Computed values

compound, symmetry, functional, volume per atom [Å³ per atom]
orthorhombic NbWTa, Amm2, r2SCAN+SOC, 17.2